Computed values

an O vacancy near the interface of amorphous SiO2 on amorphous InGaZnO4 (model 2), 1.2 Å into the amorphous InGaZnO4 from interface 1; r²SCAN (remark: one site in one model; a metastable level in HSE06; the glass itself may hold the carrier; the same calculation in HSE06 missed its lab check); transition level above valence band of amorphous InGaZnO4 (+1/0) 1.29 eV
Fe on Ga's site with added H near the interface of amorphous Al2O3 on amorphous InGaZnO4, 2.3 Å into the amorphous InGaZnO4 from interface 1; HISS (remark: one site in one model; the glass itself may hold the carrier; the same calculation in HSE06 missed its lab check); transition level above valence band of amorphous InGaZnO4 (+1/0) 3.25 eV
interstitial hydrogen near the interface between amorphous HfO2 and the underlying amorphous InGaZnO4, 1.7 Å into the amorphous HfO2 from interface 1, bonded to 1 O at charge +1, bonded to 1 O at charge -1; HISS (remark: one site in one model; one charge is only metastable; the H stays a proton, with its electrons on the stack's own atoms; the same calculation in HSE06 missed its lab check); transition level above valence band of amorphous InGaZnO4 (+1/-1) 4.04 eV